DD-PBE0 on HSE06 geometries gives an Os substitutional on Zr in monoclinic ZrO$_{2}$ (space group P2$_{1}$/c, monoclinic) (charge +2, spin 1, about C1 symmetry, nucleus: O with 1 Os at 2.09 Å, 3 Zr at 2.23 to 2.34 Å and 2 O at 2.38 to 2.39 Å, 2.09 Å from the atom with the most spin) an isotropic ¹⁷O hyperfine constant A$_{iso}$ of 0.83 MHz, an electron–nuclear dipolar coupling constant T for ¹⁷O (A∥ = A$_{iso}$ + 2T) of 3.36 MHz, a quadrupolar coupling constant χ of oxygen-17 of -6.39 MHz and a spin-up minus spin-down electron count in the atom's Voronoi cell of 0.005 electrons.
HSE predicts that Ga on Al's site next to a vacancy of O in θ-Al2O3 (space group C2/m) (charge +1, spin 1/2, on the Al site with 4 O at a mean 1.77 Å and the O site with 3 Al at a mean 1.83 Å, about Cs symmetry, nucleus: O with 3 Al at 1.75 to 1.89 Å, 3.12 Å from the atom with the most spin, mean of 2 alike) (remark: this charge is never the stable one) has an isotropic ¹⁷O hyperfine constant A$_{iso}$ of -9.38 MHz, an electron–nuclear dipolar coupling constant T for ¹⁷O (A∥ = A$_{iso}$ + 2T) of -2.61 MHz, a quadrupolar coupling constant χ of oxygen-17 of 2.72 MHz, a η$_{Q}$ of 0.21, a spin-up minus spin-down electron count in the atom's Voronoi cell of 0.024 electrons and a s-projected spin magnetization within the atom's PAW sphere of 0.001 electrons.
PBEsol on HSE06 geometries predicts that a complex of a La substitutional on Hf and Cu at an interstitial site in monoclinic HfO$_{2}$ (space group P2$_{1}$/c, monoclinic) (charge -1, spin 1/2, about C1 symmetry, nucleus: O with 4 Hf at 2.08 to 2.32 Å and 1 Cu at 2.23 Å, 2.23 Å from the atom with the most spin) (remark: this charge is never the stable one) has an isotropic ¹⁷O hyperfine constant A$_{iso}$ of -54.3 MHz, an electron–nuclear dipolar coupling constant T for ¹⁷O (A∥ = A$_{iso}$ + 2T) of -11.5 MHz, a quadrupolar coupling constant χ of oxygen-17 of 1.45 MHz and a spin-up minus spin-down electron count in the atom's Voronoi cell of 0.084 electrons.
HSE predicts that F on O's site next to Y on Hf's site in HfZrO4 (space group Pc) (polar orthorhombic phase, Hf and Zr in alternate (001) planes, charge -1, spin 1/2, on the O site with 1 Hf and 2 Zr at a mean 2.11 Å, about C1 symmetry, nucleus: O with 2 Zr at 2.14 to 2.17 Å and 2 Hf at 2.14 to 2.19 Å, 2.17 Å from the atom with the most spin) (remark: this charge is never the stable one) has an isotropic ¹⁷O hyperfine constant A$_{iso}$ of -2.72 MHz, an electron–nuclear dipolar coupling constant T for ¹⁷O (A∥ = A$_{iso}$ + 2T) of -6.87 MHz, a quadrupolar coupling constant χ of oxygen-17 of -0.76 MHz, a η$_{Q}$ of 0.65, a spin-up minus spin-down electron count in the atom's Voronoi cell of 0.084 electrons and a l = 1 component of the spin population in the atom's PAW sphere of 0.020 electrons.
PBEsol on HSE06 geometries predicts that a complex of an Al substitutional on Ge and an Al substitutional on Ge in alpha-quartz GeO$_{2}$ (space group P3$_{1}$21, trigonal) (charge -1, spin 1/2, about C1 symmetry, nucleus: O with 2 Al at 1.83 to 1.84 Å, with the most spin) has an isotropic ¹⁷O hyperfine constant A$_{iso}$ of -23.8 MHz, an electron–nuclear dipolar coupling constant T for ¹⁷O (A∥ = A$_{iso}$ + 2T) of -100 MHz, a quadrupolar coupling constant χ of oxygen-17 of -11.1 MHz and a spin-up minus spin-down electron count in the atom's Voronoi cell of 0.689 electrons.
DD-PBE0 on HSE06 geometries predicts that a complex of a Zr substitutional on La and an O self-interstitial in A-type La$_{2}$O$_{3}$ (charge +2, spin 1/2, about C1 symmetry, nucleus: O with 4 La at 2.36 to 2.45 Å, 3.78 Å from the atom with the most spin) has an isotropic ¹⁷O hyperfine constant A$_{iso}$ of -3.50 MHz, an electron–nuclear dipolar coupling constant T for ¹⁷O (A∥ = A$_{iso}$ + 2T) of -3.87 MHz, a quadrupolar coupling constant χ of oxygen-17 of -0.48 MHz and a spin-up minus spin-down electron count in the atom's Voronoi cell of 0.022 electrons.
PBEsol on HSE06 geometries predicts that a complex of a Li substitutional on Mg and an O vacancy in MgO (charge 0, spin 1/2, about C4v symmetry, nucleus: O with 6 Mg at 2.09 to 2.11 Å, 4.66 Å from the atom with the most spin, mean of 4 alike) has an isotropic ¹⁷O hyperfine constant A$_{iso}$ of -2.12 MHz, an electron–nuclear dipolar coupling constant T for ¹⁷O (A∥ = A$_{iso}$ + 2T) of -0.16 MHz, a quadrupolar coupling constant χ of oxygen-17 of -0.05 MHz and a spin-up minus spin-down electron count in the atom's Voronoi cell of 0.001 electrons.